Computed values

DFT-r2SCAN gives the (0001) face of PdAu$_3$ (P6$_3$/mmc) (9.4 Å thick film) (remark: doubtful) a density of states within about 0.2 eV of the Fermi level of 0.361 states/eV per atom. DFT-HSE06 gives the (100) face of CaLa$_2$Ni$_2$ (Cmmm) (6.2 Å thick film) a density of states within about 0.2 eV of the Fermi level of 0.753 states/eV per atom.